First-principles data

We ran r²SCAN+D3(BJ) on magnesium germanium nitride (MgGeN₂) in P3m1, no. 156 (uniaxially strained by +1.6% along [0001], zero transverse strain) and found that its energy difference ΔE with respect to the unstrained lattice is 2.634 meV/atom and its uniaxial tensile stress (negative in compression) is 4.654 GPa.
We ran Stillinger-Weber (force field) on a sheet of MoSSe (-1% biaxial strain in its plane) and found that its energy difference ΔE with respect to the unstrained lattice is 2.479 meV/atom and its mean in-plane stress (σ_xx + σ_yy)/2 (negative in compression) is -1.351 N/m.
When rutile-type zirconia ((100) plane strained biaxially by -2.4%) is calculated with rigid-ion Morse (force field), the energy difference ΔE with respect to the unstrained lattice is 14.95 meV/atom and the average in-plane stress (σ_xx + σ_yy)/2 (tensile > 0) is -7.843 GPa.
We ran MACE-MPA-0+D3(BJ) (machine-learned potential) on PbBi₂TiO₆ in R3, no. 146 ((0001) plane strained biaxially by -1%) and found that its energy difference ΔE with respect to the unstrained lattice is 1.660 meV/atom and its average in-plane stress (σ_xx + σ_yy)/2 (tensile > 0) is -1.691 GPa.
When ScZr₃Si₄ in Imm2, no. 44 ((001) plane strained biaxially by +3%) is calculated with MACE-MPA-0 (machine-learned potential), the energy difference ΔE with respect to the unstrained lattice is 29.40 meV/atom and the average in-plane stress (σ_xx + σ_yy)/2 (tensile > 0) is 8.194 GPa.
When K2NaCl3 in P-3m1 (+0.75% biaxial strain in the (0001) plane) is calculated with GGA-PBEsol, the energy difference ΔE with respect to the unstrained lattice is 0.158 meV/atom and the average in-plane stress (σ_xx + σ_yy)/2 (tensile > 0) is 0.221 GPa.
When costibite cobalt antimony sulfide in Pmn2₁, no. 31 ((100) plane strained biaxially by -3%) is calculated with r²SCAN, the energy difference ΔE with respect to the unstrained lattice is 27.30 meV/atom and the average in-plane stress (σ_xx + σ_yy)/2 (tensile > 0) is -8.914 GPa.
When Ga₄P₃As in Cm, no. 8 (uniaxial strain ∥ [010]: -1.5%) is calculated with GFN1-xTB (tight binding), the energy difference ΔE with respect to the unstrained lattice is 1.604 meV/atom and the uniaxial tensile stress (negative in compression) is -1.521 GPa.
When zinc aluminate spinel in Fd3̄m, no. 227 (uniaxial strain ∥ [111]: +1.5%) is calculated with rigid-ion Morse (force field), the energy difference ΔE with respect to the unstrained lattice is 2.118 meV/atom and the uniaxial tensile stress (negative in compression) is 4.867 GPa.
We ran PET-OMAD-S+D3(BJ) (machine-learned potential) on Al₄Se₃S in P3m1, no. 156 ((0001) plane strained biaxially by -1.5%) and found that its energy difference ΔE with respect to the unstrained lattice is 3.927 meV/atom and its average in-plane stress (σ_xx + σ_yy)/2 (tensile > 0) is -1.919 GPa.
When β-gallium oxide in C2/m, no. 12 ((010) plane strained biaxially by +0.75%) is calculated with GGA-PBEsol, the energy difference ΔE with respect to the unstrained lattice is 1.150 meV/atom and the average in-plane stress (σ_xx + σ_yy)/2 (tensile > 0) is 2.567 GPa.
When Sc₂In₂AlN₅ in R3m, no. 160 ((0001) plane strained biaxially by -1.2%) is calculated with GGA-PBEsol, the energy difference ΔE with respect to the unstrained lattice is 4.915 meV/atom and the average in-plane stress (σ_xx + σ_yy)/2 (tensile > 0) is -5.906 GPa.
We ran non-SCC DFTB (tight binding) on w-BN in P63mc (-1.5% uniaxial strain along [11-20]) and found that its energy difference ΔE with respect to the unstrained lattice is 3.176 meV/atom and its uniaxial tensile stress (negative in compression) is -10.93 GPa.
When SnGeSi4N8 in Pm (+1.2% uniaxial strain along [100]) is calculated with PET-OMAD-S (machine-learned potential), the energy difference ΔE with respect to the unstrained lattice is 0.910 meV/atom and the uniaxial tensile stress (negative in compression) is 2.132 GPa.
When Cu6Hg3As4S12 in R3 (+1.5% uniaxial strain along [0001]) is calculated with GGA-PBEsol, the energy difference ΔE with respect to the unstrained lattice is 1.165 meV/atom and the uniaxial tensile stress (negative in compression) is 1.256 GPa.
When Fe2Pt3Co3 in P4mm (+2.4% biaxial strain in the (001) plane) is calculated with GGA-PBEsol (remark: doubtful), the energy difference ΔE with respect to the unstrained lattice is 12.04 meV/atom.
When Pt₃S₂Se₄ in P3m1, no. 156 ((0001) in-plane biaxial strain of +1.5%, no out-of-plane cell relaxation) is calculated with r²SCAN+D3(BJ)-ATM (remark: doubtful: it relaxed to a cell whose proportions differ from the given one's by over 8%), the energy difference ΔE with respect to the unstrained lattice is 6.697 meV/atom and the average in-plane stress (σ_xx + σ_yy)/2 (tensile > 0) is 3.339 GPa.
We ran SevenNet-l3i5 (machine-learned potential) on Ba₂PrSbO₆ in Fm3̄m, no. 225 ((110) plane strained biaxially by +0.8%) and found that its energy difference ΔE with respect to the unstrained lattice is 1.344 meV/atom and its average in-plane stress (σ_xx + σ_yy)/2 (tensile > 0) is 1.609 GPa.
When Ta₂Nb₂CuAgAl₁₀ in I4/mmm, no. 139 ((001) plane strained biaxially by +1%) is calculated with GGA-PBE, the energy difference ΔE with respect to the unstrained lattice is 2.301 meV/atom and the average in-plane stress (σ_xx + σ_yy)/2 (tensile > 0) is 2.453 GPa.
We ran RPBE on InGaN2 in P-4m2 (+3.6% shear strain between [110] and [001]) and found that its energy difference ΔE with respect to the unstrained lattice is 5.631 meV/atom and its shear stress is 3.562 GPa.
When LiCaGaAs₂ in P3m1, no. 156 ((0001) plane strained biaxially by -3.6%) is calculated with PBE+D3, the energy difference ΔE with respect to the unstrained lattice is 21.04 meV/atom and the average in-plane stress (σ_xx + σ_yy)/2 (tensile > 0) is -4.739 GPa.
When In₂Ga₂Sb₃P in R3m, no. 160 ((0001) plane strained biaxially by -1%) is calculated with PET-OMat-S (machine-learned potential), the energy difference ΔE with respect to the unstrained lattice is 1.804 meV/atom and the average in-plane stress (σ_xx + σ_yy)/2 (tensile > 0) is -0.900 GPa.
When rutile TaO2 in P42/mnm (+0.75% shear strain between [001] and [100]) is calculated with PET-OMat-S (machine-learned potential), the energy difference ΔE with respect to the unstrained lattice is 0.221 meV/atom and the shear stress is 0.711 GPa.
We ran PET-OMat-S (machine-learned potential) on Ga₈P₇Sb in Cm, no. 8 (uniaxially strained by +4.5% along [010], zero transverse strain) and found that its energy difference ΔE with respect to the unstrained lattice is 16.45 meV/atom and its uniaxial tensile stress (negative in compression) is 5.154 GPa.
We ran GGA-PBE on Pb3ZrTi2O9 in Pm (+1.6% biaxial strain in the (010) plane) and found that its energy difference ΔE with respect to the unstrained lattice is 2.101 meV/atom and its average in-plane stress (σ_xx + σ_yy)/2 (tensile > 0) is 1.664 GPa.
When high quartz (silica) (uniaxial strain ∥ [11̄00]: +0.75%) is calculated with r²SCAN, the energy difference ΔE with respect to the unstrained lattice is 0.252 meV/atom and the uniaxial tensile stress (negative in compression) is 0.998 GPa.
We ran rVV10 on Ge₂Y₂Te₅ in P3̄m1, no. 164 ((0001) plane strained biaxially by -1.5%) and found that its energy difference ΔE with respect to the unstrained lattice is 3.370 meV/atom and its average in-plane stress (σ_xx + σ_yy)/2 (tensile > 0) is -1.138 GPa.
We ran MACE-MPA-0 (machine-learned potential) on GeSiN₂O in Cc, no. 9 ((001) plane strained biaxially by +1.5%) and found that its energy difference ΔE with respect to the unstrained lattice is 4.392 meV/atom and its average in-plane stress (σ_xx + σ_yy)/2 (tensile > 0) is 3.533 GPa.
When TaNbCo₄ in R3̄m, no. 166 (uniaxial strain ∥ [11̄00]: -2%) is calculated with PET-OMat-S (machine-learned potential), the energy difference ΔE with respect to the unstrained lattice is 5.039 meV/atom and the uniaxial tensile stress (negative in compression) is -6.410 GPa.
We ran CHGNet 0.3.0 (machine-learned potential) on SrAg₂Hg in Cmcm, no. 63 (uniaxially strained by +3.6% along [001], zero transverse strain) and found that its energy difference ΔE with respect to the unstrained lattice is 4.241 meV/atom and its uniaxial tensile stress (negative in compression) is 1.454 GPa.
We ran EAM (force field) on Mo₆PtAl in Pm3̄, no. 200 (uniaxially strained by +2% along [001], zero transverse strain) and found that its energy difference ΔE with respect to the unstrained lattice is 7.972 meV/atom and its uniaxial tensile stress (negative in compression) is 7.761 GPa.
We ran r²SCAN on 4H-silicon carbide in P6₃mc, no. 186 ((0001) in-plane biaxial strain of -2.4%, no out-of-plane cell relaxation) and found that its energy difference ΔE with respect to the unstrained lattice is 25.14 meV/atom and its average in-plane stress (σ_xx + σ_yy)/2 (tensile > 0) is -17.01 GPa.